Computed values

Compound & Case & Theory & Remark & Forward intrinsic coercive field (maximum-slope estimate from the switching path) [MV/cm] & Intrinsic coercive field for backward switching, from the steepest slope of the energy path [MV/cm] \\
\hline
Ba,Mo-codoped polar orthorhombic HfO$_{2}$ (Pca2₁) with 3.12% Ba and 3.12% Mo on the cation sites & stress-free boundary conditions, one quasirandom Hf$_{30}$BaMoO$_{64}$ simulation cell, whole-cell polarization switching that swaps polar and spacer layers & GGA-PBEsol & the same calculation in r2SCAN+rVV10 missed its lab check; real films switch at far lower fields & 9.5 & 10.4 \\
polar orthorhombic (Pca21) Hf0.5Zr0.5O2 with N on 3.12% of the anion sites and F on 3.12% of the anion sites & stress-free, one quasi-random Hf16Zr16O60N2F2 cell, uniform polarization reversal with oxygen crossing the cation planes, through Pbcm & DFT-LDA & the same calculation in r2SCAN+rVV10 missed its lab check; real films switch at far lower fields & 18.8 & 18.7 \\